DFT results

With rev-vdW-DF2, we obtain for ZrSn2Se6 (space group C2/m) a theoretical band gap of 0.0 eV.